DFT results

CaCu$_{3}$Sn$_{4}$O$_{12}$ (Im$\bar{3}$, No. 204), S$_\text{O}$, 1 of 24 replaced by PBEsol+DMFT → maximum dynamically screened moment of a d shell in the paramagnetic state 0.890 μ_B, instantaneous d-shell moment (maximum over sites) 0.956 μ_B
YFePdSi$_{2}$ (I$\bar{4}$m2, No. 119) by PBEsol+DMFT → maximum dynamically screened moment of a d shell in the paramagnetic state 0.587 μ_B, instantaneous d-shell moment (maximum over sites) 1.803 μ_B, quasiparticle mass renormalization 1.443
MnFeAl(100) slab (P4/nmm, No. 129), 5.6 Å slab by PBEsol+DMFT → maximum dynamically screened moment of a d shell in the paramagnetic state 3.396 μ_B, instantaneous d-shell moment (maximum over sites) 3.574 μ_B
MgScTiS$_{4}$ (Imma, No. 74), Sc$_\text{Mg}^{0}$, supercell size: 28 atoms by PBEsol+DMFT → maximum dynamically screened moment of a d shell in the paramagnetic state 0.979 μ_B, instantaneous d-shell moment (maximum over sites) 1.617 μ_B